## diamond cubic elemental silicon (Fd3̄m), diffusion of Si-site Ga via Si vacancies, path: the lowest for long-range travel, charge 0
DFT (r2SCAN) results
remark: this method missed its lab check
lowest principal value of the elastic dipole difference, saddle point minus orientation-averaged ground state (positive = expansive): -16.9 eV
intermediate principal value of the saddle-point elastic dipole tensor relative to the orientation-averaged ground state (positive = expansive): -8.0 eV
largest principal value of the saddle-point elastic dipole tensor relative to the orientationally averaged ground-state dipole tensor (positive for lattice expansion): 1.9 eV

## fcc copper, diffusion of Cu-site Ni via Cu vacancies, path: the lowest for long-range travel
DFT (PBEsol) results
remark: a rival form or path lies close; this method missed its lab check
lowest principal value of the elastic dipole difference, saddle point minus orientation-averaged ground state (positive = expansive): -0.8 eV
intermediate principal value of the saddle-point elastic dipole tensor relative to the orientation-averaged ground state (positive = expansive): -0.4 eV
largest principal value of the saddle-point elastic dipole tensor relative to the orientationally averaged ground-state dipole tensor (positive for lattice expansion): 6.1 eV